DFT results

r2SCAN-D4/SMD//B3LYP-D4 run on F⁻-mediated aqueous cleavage, with NH₄⁺, of the Si-Si bond of SiH₂-Si on a cage edge, in a ten-atom silicon cluster model capped with H mimicking a (100) face, associative mechanism, 3 additional explicit waters, preformed etchant complex at 1 mol/L (remark: this method missed its lab check; the change with temperature is unreliable) finished: log10(k_Eyring/s⁻¹) per bond at 80 °C with 1 mol/L pre-associated etchant = -3.3
DFT-HSE06 run on zincblende SiGe, (B_Si–Fᵢ) defect complex, an ordered alloy, charge -1, spin 1/2, about C3v symmetry, nucleus: Si with 4 Ge at 2.39 to 2.40 Å, 5.55 Å from the atom with the most spin, mean of 3 alike (remark: this charge is never the stable one; probably depends on the cell's size; the isotropic part lacks core polarization) finished: isotropic HFCC of ²⁹Si = -37.3 MHz, axial component b of the ²⁹Si hyperfine tensor (A∥ = a + 2b) = -2.36 MHz
harmonic transition-state theory on rev-vdW-DF2 run on the reaction HCOOH* → HCOO* + H* on Mo(110) precovered with 2.3 acac per nm², 1.75 nm² cell, acac: acetylacetonate (remark: this method missed its lab check on clean surfaces' barriers; the layer has a lower arrangement that the search missed; any barrier to entering the layer is left out) finished: log₁₀ of the reaction probability per gas-surface collision at 300 °C, without blocking by the layer = 0.0
HSE06 on r2SCAN geometries run on BAs (F-43m) with Ge on 1.56% of the As sites (5.7×10²⁰ cm⁻³), periodic array of neutral dopants, at the undoped r2SCAN lattice, no spin-orbit coupling (remark: this method missed its lab check) finished: theoretical energy gap change of the dopant-free host with an equal number of holes in a homogeneous neutralizing background = -0.012 eV, hole effective mass from the plasma frequency (undoped host in jellium, same p) = 0.331 m0, bare plasma energy of the undoped host with the same number of holes in jellium = 1.54 eV
DFT-HSE06 run on alpha-GaN, Mo_Ga defect, charge +1, spin 1, about C3v symmetry, nucleus: N with 3 Ga at 1.98 Å and 1 Mo at 2.02 Å, 2.02 Å from the atom with the most spin finished: ¹⁴N principal hyperfine coupling constant (smallest in magnitude) = -1.50 MHz, ¹⁴N principal hyperfine coupling constant (middle by magnitude) = -1.50 MHz, largest-magnitude principal component of the nitrogen-14 hyperfine interaction = -4.69 MHz, core-polarization contribution to the ¹⁴N isotropic hyperfine coupling constant = -0.81 MHz
HSE06 on r2SCAN geometries run on a-In-Zn-O (cation ratio In:Zn = 1:2), O atom (bonded to 1 In and 3 Zn; 2.56 Å from the defect) at an O vacancy with one H 3.9 Å away (charge -1; as H on metal; the missing O was bonded to 1 In and 3 Zn; the metals nearest to the vacant site are In at 1.7 Å, Zn at 1.8 Å, In at 2.4 Å, In at 2.5 Å and Zn at 3.2 Å) (remark: such values missed their lab check; a learned potential made the glass; it may ionize in a larger cell; metals trap two of the electrons, and in HSE06 such forms are almost never as stable as charge +1; includes a lasting rearrangement of the glass) finished: electric quadrupole coupling constant C_Q of the O-17 nucleus = -1.17 MHz
LAK on r2SCAN geometries run on a-In-Zn-O (cation ratio In:Zn = 1:5), Zn atom (bonded to 5 O at 1.95 to 2.49 Å), pristine structure from quench run 6 (remark: such values missed their lab check; a learned potential made the glass; the sign means little, as η is near 1) finished: zinc-67 quadrupolar coupling C_Q = 17.0 MHz
DFT-HSE06 run on monoclinic Ga₂O₃, (In_Ga–Li_Ga) defect complex, charge -1, spin 1/2, on the Ga site with 4 O at a mean 1.84 Å and the Ga site with 6 O at a mean 2.00 Å, about C1 symmetry, nucleus: Ga with 4 O at 1.78 to 1.88 Å, 3.23 Å from the atom with the most spin (remark: the sign means little, as η is near 1) finished: ⁶⁹Ga quadrupolar coupling constant CQ = 23.6 MHz, quadrupolar asymmetry parameter ηQ = 0.90